{"compound": "ordered CdS0.75Se0.25", "space_group": "No. 6", "method": "DFT-r2SCAN", "Cd-site bond length averaged over the 4 nearest neighbours [angstrom]": 2.573}